Simulation summary

1. IrAl2 (P-62m, no. 189): MACE-MPA-0 (machine-learned potential) V/N 15 A^3/atom
2. Ta2Au2In (I4/mmm, no. 139): PET-OMAD-S (machine-learned potential) ΔE_f 0.0 eV/atom
3. PbSnS2 (R-3m): vdW-DF-C09 ΔE_f -0.7 eV/atom
4. Hf2MnAu (P4/mmm, no. 123): PET-OMat-S (machine-learned potential) B_0 142 GPa